NaTlIn2Br4 (P2/m) | HSE06 | computed min. direct gap 1.95 eV | computed band gap with SOC 1.70 eV | computed direct band gap with SOC 1.78 eV
AcNiSi3 (I4mm) | r2SCAN | unscreened free-carrier plasma energy ħω_p 4.68 eV | minimum Drude plasma frequency over polarization directions 2.42 eV | lowest plasmon excitation energy 15.18 eV | solar absorptance of an opaque sample 42 % | light transmittance τ_v of a 10 nm layer 18 % | bandwidth of hyperbolic dispersion 0.00 eV
In3AsS3 (Cm) | r2SCAN+rVV10 | elastic constant C11 61.9 GPa | elastic constant C12 12.1 GPa | elastic constant C13 17.1 GPa | elastic constant C22 77.9 GPa | elastic constant C23 23.1 GPa | elastic constant C33 55.8 GPa
Sc5SnSe4 (I4/m) | r2SCAN | Im ε_inter at ħω = 0.5 eV 22 | Im ε_inter at ħω = 0.75 eV 6.6 | Im ε_inter at ħω = 1 eV 3.7 | Im ε_inter at ħω = 1.25 eV 3.7 | Im ε_inter at ħω = 1.5 eV 5.2 | Im ε_inter at ħω = 2 eV 9.8